First-principles data

At the RPBE//rev-vdW-DF2 level, the fragmentation of surface-bound SiH₃CH₃ into surface-bound CH₃ and SiH₃ on silicon-terminated NiSi₂(111) with 15.6 predeposited silicon atoms per square nanometer (periodic surface cell of 1.15 square nanometres) (remark: it binds differently on the clean surface) shows an energy of the transition state less that on the clean surface, both relative to the gas of 0.24 eV.
According to DD-r2SCAN, a C substitutional on As complexed with antisite Ga on the As sublattice (C_As–Ga_As) in ZB GaAs (lowest-energy structure taken separately for each charge) (remark: the spin is unsure) has a transition level above valence band (+1/0) of 0.08 eV, a pressure coefficient of the transition level's height above the valence band (+1/0) of -6 meV/GPa and a pressure coefficient of the transition level's depth below the conduction band (+1/0) of 120 meV/GPa.
According to r2SCAN+rVV10//rev-vdW-DF2, SiH2CH3 adsorbed on Si-terminated MnP-type RhSi(011) (axes b < a < c) precovered with 4.4 PF3 per nm² (1.58 nm² cell) (remark: the same calculation in rev-vdW-DF2 missed its lab check on clean surfaces) has a formation energy (against CH4(g), SiH4(g) and H2(g)) of -0.44 eV and a change in adsorption energy from the clean surface (positive if weaker) of 0.70 eV.
According to LC-ωPBE-D3(BJ)/SMD//B3LYP-D4, the In-N hydrolysis step in acidic wet etching of InN (modeled by the InCl₂(H₂O)-NHIn(OH)₂(H₂O) cluster) with aqueous H₃O⁺ (3 extra explicit H2O, [etchant] = 1 M, hydrolysis pathway) (remark: this method missed its lab check; the change with temperature is unreliable; the metal has fewer neighbors than in many solids, so may react far more easily than its film; the metal may hold too few waters; ωB97M-V's barriers on metals are below measured ones; forms with a further bridge, which can be much lower, were left out) has a log10 of the Eyring rate per bond in s⁻¹ (80 °C, 1 mol/L of etchant) of 2.3 and a log10 of the Eyring rate per bond in s⁻¹ (160 °C, 1 mol/L of etchant) of 4.1.
According to HSE06, a C atom (bonded to 2 H at 1.08 to 1.09 Å and 2 Si at 1.95 to 1.98 Å; bonded to the added H; 0.7 Å into the amorphous SiO2 from the interface at the Si face (0001) of 4H-SiC) at interstitial H (charge 0; spin moment 1 μB; 1.2 Å into the amorphous SiO2 from the interface at the Si face (0001) of 4H-SiC) in a stack of SiO2 on the polar faces of 4H-SiC (remark: one small model of the interface) has an intrinsic-atomic-orbital (IAO) charge of C (ground state) of -0.81 e.
At the HISS + transition-state theory with r2SCAN prefactors level, interstitial H in amorphous In-Ga-Zn-O with an In:Ga:Zn atomic ratio of 1:3:6 (structure 7, 154 atoms per cell) (remark: a learned potential made the glass; the activation energy is too high, to judge by measurements) shows a log10 of the defect's diffusivity in cm²/s (charge +1, at 100 °C) of -16.9, a log10 of the defect's diffusivity in cm²/s (charge +1, at 200 °C) of -13.6, a log10 of the defect's diffusivity in cm²/s (charge +1, at 300 °C) of -11.4 and a log10 of the defect's diffusivity in cm²/s (charge +1, at 400 °C) of -9.9.
At the r2SCAN+rVV10 level, the band of the antisymmetric C-H stretch of CH3 bonded to N (the higher in wavenumber of 2 such; 5 modes per cell) at the reacting site after the step O-SiMe3* + Sn(NMe2)4 → O-Sn(NMe2)3* + SiMe3(NMe2) (earlier: SiMe3(NMe2) binds at O-H and loses NMe2 as HNMe2) on α-cristobalite SiO2(101) with 4.9 single silanols per nm² (1.6 nm² cell) (remark: not checked against measurements; the product may have lower forms) shows an infrared intensity (per cell, field normal to the surface) of 6.0 km/mol.
According to r2SCAN, an O atom (bonded to 4 In; 2.80 Å from the defect) at an O vacancy (charge +2; the missing O was bonded to 3 In and 1 Ga; nearest metals In at 2.3 Å, Ga at 2.4 Å, In at 2.5 Å, In at 3.2 Å and Ga at 3.5 Å) in amorphous indium gallium oxide with an atomic In:Ga ratio of 2:1 (remark: such values missed their lab check; a learned potential made the glass) has a quadrupole coupling C_Q of ¹⁷O of -3.58 MHz and a field-gradient asymmetry η of 0.73.
According to rev-vdW-DF2, the band of the symmetric C-H stretch of CH3 bonded to N (one mode per cell) at the reacting site after the step NMe2* → NMe* + CH3* (earlier: NMe2 is adsorbed alone) on bare Ru(0001) surface (slab model with a cell area of 1.0 nm²) (remark: the product may have lower forms) has a mean length of the stretching bonds of 1.104 Å.
At the r2SCAN+rVV10 level, the etch step F2(g) → 2 F (each on 1 Si), with the surface's N-Si and N-Si and N-Si parted (F2 breaking its F-F bond) on clean β-Si₃N₄(101̄0) surface (lateral cell size: 1.32 nm²) (remark: not checked against measurements) shows a reaction energy (from the separated reactants to the product) of -11.55 eV.
According to r2SCAN, an O atom (bonded to 1 In and 2 Ga; 3.71 Å from the defect) at interstitial H (charge -1; as a hydroxyl; nearest metals In at 2.4 Å, Ga at 2.6 Å, In at 2.8 Å, Ga at 3.1 Å and Ga at 3.3 Å) in amorphous indium gallium oxide with an atomic In:Ga ratio of 1:1 (remark: such values missed their lab check; a learned potential made the glass; metals trap two of the electrons, and in HSE06 such forms are almost never as stable as charge +1) has a quadrupole coupling C_Q of ¹⁷O of 5.05 MHz and a field-gradient asymmetry η of 0.10.
At the r2SCAN with half a core hole level, an O atom (neighbours Ga at 1.83 Å (which has 4 O), In at 2.05 Å (5 O), In at 2.23 Å (6 O)) in amorphous InGaZnO4 (cooled at 3 K/ps) (defect-free, quenched sample 5, 1 eV broadening, energy scale calibrated to ZnO's measured peak) (remark: not checked against measurements; a learned potential made the glass) shows a peak cross-section of the O K-edge absorption (1st of 4 peaks) of 0.99 Mb, a peak cross-section of the O K-edge absorption (2nd of 4 peaks) of 0.95 Mb, a peak cross-section of the O K-edge absorption (3rd of 4 peaks) of 0.82 Mb and a peak cross-section of the O K-edge absorption (4th of 4 peaks) of 0.43 Mb.
At the r2SCAN+rVV10 level, a surface Hf atom (bonded to 4 O, and to 2 O of the adsorbate; 0.7 Å below the adsorbate-free surface's top heavy atom) beside reacted hexafluoroacetylacetone (enol) (split into C5HF6O2 (on Hf and O) and H (on O)) on bare monoclinic-phase HfO₂ (001) substrate (surface coverage 0.95 nm⁻²) (remark: the surface is metastable, as it has a lower form; other products may be lower) shows a shortest bond length Hf-O of 1.93 Å, a longest bond length Hf-O of 2.22 Å, a shortest bond length Hf-O (to the adsorbate) of 2.02 Å and a longest bond length Hf-O (to the adsorbate) of 2.25 Å.
At the PBEsol level, the band of the C-H stretch of CH3 bonded to N (the lower in wavenumber of 2 such; one mode per cell) at the reacting site after the step Hf(NEtMe)4 → Hf(NEtMe)3* + NEtMe* on bare buckled-dimer Ge(100)-p(2×2) surface (slab model with a cell area of 1.3 nm²) (remark: another conformer than in r2SCAN+rVV10; the product may have lower forms) shows a harmonic wavenumber of 2920 cm-1.
At the PBEsol level, Cl grain-boundary diffusion in fcc Rh along the Σ5 (210)[001] symmetric tilt boundary (remark: the same calculation in r2SCAN missed its lab check) shows an activation energy including any defect formation (along [001]) of 1.08 eV, an activation energy including any defect formation (along [1-20]) of 1.85 eV, an activation energy in the easiest direction minus the bulk's of -2.10 eV and an activation energy in the easiest direction minus the bulk's, plus the segregation energy of -3.68 eV.
According to r2SCAN ΔSCF on r2SCAN+rVV10 geometries, a C atom (bonded to 3 H and N; one of 8 alike) of intact adsorbed Hf(NMe2)4 on TiSi₂(001) (Strukturbericht C54, clean surface) (surface coverage 0.64 nm⁻²) (remark: not checked against measurements; the thin slab distorts; the surface is metastable, as it has a lower form) has a core-level C 1s binding-energy shift (relative to C bonded to 3 H and N in gaseous Hf(NMe2)4, a mean over 8 such atoms, after adding the adsorbate-free surface's work function) of -1.58 eV, an initial-state part of the C 1s shift (relative to C bonded to 3 H and N in gaseous Hf(NMe2)4, a mean over 8 such atoms, after adding the adsorbate-free surface's work function) of 0.53 eV and a final-state (screening) part of the C 1s shift (relative to C bonded to 3 H and N in gaseous Hf(NMe2)4, a mean over 8 such atoms, after adding the adsorbate-free surface's work function) of -2.11 eV.